First-principles data

[DFT (PBEsol)] monoclinic Lu2 Mg1 O6 Ti1 (P2₁/c), iron-on-titanium substitution, sublattice concentration 1/4 (remark: doubtful): substitution energy = 5.87 eV
[GFN1-xTB (tight binding)] Ti4O5 (I4/m), C substituting for O (5-fold site), 20% C: density of states within about 0.4 eV of the Fermi level = 1.637 states/eV per atom
[r2SCAN meta-GGA] (110)-oriented tetragonal Au4 Ca5 In1 surface (P4/mmm), slab thickness = 10.1 Å: surface energy = 0.66 J/m2
[r2SCAN+rVV10] (10-10)-oriented trigonal Ni3 Sr2 surface (P-3m1), slab thickness = 7.0 Å: magnetic moment = 0.34 μB/atom